Crystal, System, Method, Remark, Ruthenium 3d5/2 core-electron binding energy shift (ΔCEBE) from the same level in the substrate [eV]
clean (110) surface of RuAl, "surface Ru atom (bonded to 6 Al and 4 Ru, and to C and Al of the adsorbate; 0.2 Å above the adsorbate-free surface's top heavy atom) beside intact adsorbed AlEt3, at a coverage of 1.00/nm²", RPBE ΔSCF on r2SCAN+rVV10 geometries, "its lab check passed, but had no case like this", 0.24